First-principles data

crystal; case; method; remark; result
an isolated pair of neutral V and Lu atoms; lowest electronic state found, spin-unrestricted; scalar-relativistic r²SCAN; -; "net number of unpaired spins at a separation of 0.7 Å 0.00; net number of unpaired spins at a separation of 0.8 Å 2; net number of unpaired spins at a separation of 0.9 Å 2; net number of unpaired spins at a separation of 1 Å 2; net number of unpaired spins at a separation of 1.1 Å 2; net number of unpaired spins at a separation of 1.2 Å 2"
an isolated pair of neutral Ge and Ir atoms; lowest electronic state found, spin-unrestricted; scalar-relativistic r²SCAN; -; "net number of unpaired spins at a separation of 0.35 Å 3; net number of unpaired spins at a separation of 0.4 Å 3; net number of unpaired spins at a separation of 0.45 Å 3; net number of unpaired spins at a separation of 0.5 Å 1; net number of unpaired spins at a separation of 0.6 Å 1; net number of unpaired spins at a separation of 0.7 Å 1"
a free neutral As atom; lowest spin-unrestricted state found; scalar-relativistic r²SCAN; -; "net number of unpaired spins 3; highest occupied orbital energy -6.31 eV"
an isolated pair of neutral Mo and Xe atoms; lowest electronic state found, spin-unrestricted; scalar-relativistic CCSD(T); unlike r2SCAN's; "net number of unpaired spins at a separation of 1.3 Å 0.00; net number of unpaired spins at a separation of 1.4 Å 0.00"
isolated Rb⁰–Cs⁰ atom pair; lowest electronic state found, unrestricted calculation; scalar-relativistic ωB97M-V; unlike r2SCAN's; "net number of unpaired spins at a separation of 1.3 Å 2; net number of unpaired spins at a separation of 1.5 Å 0.00"
isolated P⁰–Re⁰ atom pair; lowest electronic state found, unrestricted calculation; scalar-relativistic r²SCAN; -; "net number of unpaired spins at a separation of 1.2 Å 2; net number of unpaired spins at a separation of 1.3 Å 2"
an isolated pair of neutral Al and Xe atoms; lowest electronic state found, spin-unrestricted; scalar-relativistic r²SCAN; -; "net number of unpaired spins at a separation of 2 Å 1; net number of unpaired spins at a separation of 2.2 Å 1; net number of unpaired spins at a separation of 2.4 Å 1; net number of unpaired spins at a separation of 2.6 Å 1; net number of unpaired spins at a separation of 2.8 Å 1; net number of unpaired spins at a separation of 3 Å 1"
an isolated pair of neutral Ne and S atoms; lowest electronic state found, spin-unrestricted; scalar-relativistic CCSD(T); unlike r2SCAN's; "net number of unpaired spins at a separation of 0.15 Å 0.00; net number of unpaired spins at a separation of 0.2 Å 0.00; net number of unpaired spins at a separation of 0.25 Å 0.00; net number of unpaired spins at a separation of 0.3 Å 0.00; net number of unpaired spins at a separation of 0.35 Å 0.00; net number of unpaired spins at a separation of 1.8 Å 0.00"
isolated C⁰–Os⁰ atom pair; lowest electronic state found, unrestricted calculation; scalar-relativistic ωB97M-V; unlike r2SCAN's; net number of unpaired spins at a separation of 1.1 Å 0.00
isolated Ni⁰–Pt⁰ atom pair; lowest electronic state found, unrestricted calculation; scalar-relativistic LDA; unlike r2SCAN's; "net number of unpaired spins at a separation of 1.1 Å 0.00; net number of unpaired spins at a separation of 1.2 Å 0.00; net number of unpaired spins at a separation of 1.3 Å 0.00"
an isolated pair of neutral B and I atoms; lowest electronic state found, spin-unrestricted; scalar-relativistic CCSD(T); unlike r2SCAN's; "net number of unpaired spins at a separation of 0.5 Å 0.00; net number of unpaired spins at a separation of 1 Å 0.00"
isolated Ne⁰–Cr⁰ atom pair; lowest electronic state found, unrestricted calculation; scalar-relativistic r²SCAN; -; "net number of unpaired spins at a separation of 1.6 Å 6; net number of unpaired spins at a separation of 1.8 Å 6; net number of unpaired spins at a separation of 2 Å 6; net number of unpaired spins at a separation of 2.2 Å 6; net number of unpaired spins at a separation of 2.4 Å 6; net number of unpaired spins at a separation of 2.6 Å 6"
isolated Ca⁰–Tl⁰ atom pair; lowest electronic state found, unrestricted calculation; scalar-relativistic r²SCAN; -; "net number of unpaired spins at a separation of 0.7 Å 3; net number of unpaired spins at a separation of 0.8 Å 3; net number of unpaired spins at a separation of 0.9 Å 1; net number of unpaired spins at a separation of 1 Å 1; net number of unpaired spins at a separation of 1.1 Å 1; net number of unpaired spins at a separation of 1.2 Å 1"
an isolated pair of neutral Ar and Ta atoms; lowest electronic state found, spin-unrestricted; scalar-relativistic Hartree-Fock; unlike r2SCAN's; "net number of unpaired spins at a separation of 1.2 Å 3; net number of unpaired spins at a separation of 1.6 Å 5; net number of unpaired spins at a separation of 1.8 Å 5; net number of unpaired spins at a separation of 2 Å 5; net number of unpaired spins at a separation of 2.4 Å 5; net number of unpaired spins at a separation of 2.6 Å 5"
isolated Li⁰–Pb⁰ atom pair; lowest electronic state found, unrestricted calculation; scalar-relativistic r²SCAN; -; "net number of unpaired spins at a separation of 0.9 Å 1; net number of unpaired spins at a separation of 1 Å 1; net number of unpaired spins at a separation of 1.1 Å 1; net number of unpaired spins at a separation of 1.2 Å 1; net number of unpaired spins at a separation of 1.3 Å 1; net number of unpaired spins at a separation of 1.4 Å 1"
an isolated pair of neutral Br and W atoms; lowest electronic state found, spin-unrestricted; scalar-relativistic LDA; unlike r2SCAN's; net number of unpaired spins at a separation of 1.8 Å 3
an isolated pair of neutral Br and Rb atoms; lowest electronic state found, spin-unrestricted; scalar-relativistic r²SCAN; -; "net number of unpaired spins at a separation of 0.3 Å 0.00; net number of unpaired spins at a separation of 0.35 Å 0.00; net number of unpaired spins at a separation of 0.45 Å 0.00; net number of unpaired spins at a separation of 0.5 Å 0.00; net number of unpaired spins at a separation of 0.6 Å 2; net number of unpaired spins at a separation of 0.7 Å 2"
isolated O⁰–Xe⁰ atom pair; lowest electronic state found, unrestricted calculation; scalar-relativistic r²SCAN; -; "net number of unpaired spins at a separation of 1.8 Å 0.00; net number of unpaired spins at a separation of 2 Å 0.00; net number of unpaired spins at a separation of 2.2 Å 2; net number of unpaired spins at a separation of 2.4 Å 2; net number of unpaired spins at a separation of 2.6 Å 2; net number of unpaired spins at a separation of 2.8 Å 2"
isolated Se⁰–Pt⁰ atom pair; lowest electronic state found, unrestricted calculation; scalar-relativistic r²SCAN; -; "net number of unpaired spins at a separation of 0.9 Å 0.00; net number of unpaired spins at a separation of 1 Å 2; net number of unpaired spins at a separation of 1.1 Å 2; net number of unpaired spins at a separation of 1.2 Å 2; net number of unpaired spins at a separation of 1.3 Å 2; net number of unpaired spins at a separation of 1.4 Å 2"
isolated Cl⁰–As⁰ atom pair; lowest electronic state found, unrestricted calculation; scalar-relativistic ωB97M-V; unlike r2SCAN's; net number of unpaired spins at a separation of 0.3 Å 0.00
isolated Rb⁰–Mo⁰ atom pair; lowest electronic state found, unrestricted calculation; scalar-relativistic LDA; unlike r2SCAN's; "net number of unpaired spins at a separation of 1.2 Å 1; net number of unpaired spins at a separation of 2 Å 3"
an isolated pair of neutral Ca and Tc atoms; lowest electronic state found, spin-unrestricted; scalar-relativistic r²SCAN; spin-contaminated, so the true ground state's may differ; "net number of unpaired spins at a separation of 2 Å 3; net number of unpaired spins at a separation of 2.2 Å 3"
isolated O⁰–Zr⁰ atom pair; lowest electronic state found, unrestricted calculation; scalar-relativistic ωB97M-V; unlike r2SCAN's; "net number of unpaired spins at a separation of 0.7 Å 2; net number of unpaired spins at a separation of 0.8 Å 2; net number of unpaired spins at a separation of 1.2 Å 0.00; net number of unpaired spins at a separation of 1.3 Å 0.00; net number of unpaired spins at a separation of 1.4 Å 0.00; net number of unpaired spins at a separation of 1.5 Å 0.00"
isolated K⁰–Ca⁰ atom pair; lowest electronic state found, unrestricted calculation; scalar-relativistic LDA; unlike r2SCAN's; "net number of unpaired spins at a separation of 0.25 Å 1; net number of unpaired spins at a separation of 0.7 Å 1"